compound & space group & system & method & remark & result \\
\hline
Al4PAs3 & Pmm2 & +1.5% biaxial strain parallel to (001) & GGA-PBE & doubtful & electron effective mass 0.33 m_0 \\
ScCrInC & P-6m2 & - & PET-OMat-S (machine-learned potential) & - & bulk modulus 94 GPa \\